gas-phase reaction TeH(NEtMe) → Te + HNEtMe | PBE0-D3(BJ) | absolute wavenumber of the transition state's imaginary normal mode 1430 1/cm | internuclear distance of the partially broken Te-H bond in the activated complex 1.739 Å | internuclear distance of the partially broken Te-N bond in the activated complex 2.166 Å | N-H distance of the forming bond at the TS 1.539 Å